Q: What does rigid-ion Morse (force field) give for ilmenite-type ZnGeO3 (R-3)?
A: The highest Gamma-point phonon wavenumber of the calculated cell is 866.4 cm-1.

Q: What does GGA-PBEsol give for Hg2MnZnS2Se2 (P1) (biaxial ε∥ = -1.5%, (001) plane)?
A: The highest Gamma-point phonon wavenumber of the calculated cell is 301.4 cm-1, the largest single-site spin moment (m_max) is 4.006 μB, the energy difference ΔE with respect to the unstrained lattice is 2.914 meV atom⁻¹ and the mean in-plane normal stress in the tension-positive convention is -1.307 GPa.

Task: estimate the SevenNet-l3i5 (machine-learned potential) result for InBr (Cmcm).
Answer: highest Gamma-point phonon wavenumber of the calculated cell 80.98 cm-1

Task: estimate the EAM (force field) result for Fe2CoPd (C2/m).
Answer: highest Gamma-point phonon wavenumber of the calculated cell 270.1 cm-1

Q: What does r²SCAN give for Ba4Y3LuO10 (Cm)?
A: The highest Gamma-point phonon wavenumber of the calculated cell is 647.7 cm-1 and the energy of mixing ΔE_mix (reference states: Ba2Lu2O5 and Ba2Y2O5, both in space group Ima2) is -1.945 meV atom⁻¹.

Q: What does HSE06 give for BeCu2SnSeS3 (P1)?
A: The highest Gamma-point phonon wavenumber of the calculated cell is 513.7 cm-1 and the energy of mixing ΔE_mix (reference states: BeCu2SnSe4 and BeCu2SnS4, both in space group I-4) is 4.703 meV atom⁻¹.

Q: What does PET-OMat-S (machine-learned potential) give for NbCu (P2/m)?
A: The highest Gamma-point phonon wavenumber of the calculated cell is 261.6 cm-1.

Task: estimate the MACE-MPA-0 (machine-learned potential) result for Rb2MnI4 (I4/mmm) ((001) in-plane biaxial strain of -2.25%, no out-of-plane cell relaxation).
Answer: highest Gamma-point phonon wavenumber of the calculated cell 162.6 cm-1, energy difference ΔE with respect to the unstrained lattice 5.261 meV atom⁻¹ and mean in-plane normal stress in the tension-positive convention -0.836 GPa

Q: What does SOGGA give for ordered Sn0.75Ge0.25O2 (R-3)?
A: The highest Gamma-point phonon wavenumber of the calculated cell is 669.6 cm-1 and the energy of mixing ΔE_mix (reference states: SnO2 and GeO2, both in space group Pa-3) is 3.572 meV atom⁻¹.

Q: What does r²SCAN give for Na2Ca2AsP (P-4m2)?
A: The highest Gamma-point phonon wavenumber of the calculated cell is 254.1 cm-1 and the energy of mixing ΔE_mix (reference states: NaCaP and NaCaAs, both in space group F-43m) is 1.888 meV atom⁻¹.

Q: What does HSE06 give for Zn5NiV4O16 (C2/m)?
A: The highest Gamma-point phonon wavenumber of the calculated cell is 926.3 cm-1, the largest single-site spin moment (m_max) is 1.743 μB and the energy of mixing ΔE_mix (reference states: Zn3V2O8 and Ni3V2O8, both in space group Cmce) is 1.061 meV atom⁻¹.

Q: What does r²SCAN give for Ca6Se4S (C2)?
A: The highest Gamma-point phonon wavenumber of the calculated cell is 250.2 cm-1 and the energy of mixing ΔE_mix (reference states: Ca6S5 and Ca6Se5, both in space group C2/m) is 4.607 meV atom⁻¹.